DFT results

When InGaSb<sub>2</sub> (100) [zincblende (110)]/InSb (110) is calculated with r2SCAN+rVV10 with HSE06 band edges, the valence offset (film less substrate) is 0.0533 eV and the conduction offset (film less substrate) is 0.0771 eV. When I-42m Cu2CdSiTe4(001) on Fm-3m BaO(100) is calculated with r2SCAN+rVV10 with HSE06 band edges, the valence offset (film less substrate) is 1.38 eV and the conduction offset (film less substrate) is -0.710 eV. We ran r2SCAN+rVV10 with HSE06 band edges on RbLaO<sub>2</sub> (10-14)/AlAs (110) and found that its valence offset (film less substrate) is -1.10 eV and its conduction offset (film less substrate) is 1.67 eV. When P43212 ZnP2(001) on P63mc AlN(10-10) is calculated with r2SCAN+rVV10 with HSE06 band edges, the valence offset (film less substrate) is 1.72 eV and the conduction offset (film less substrate) is -1.80 eV.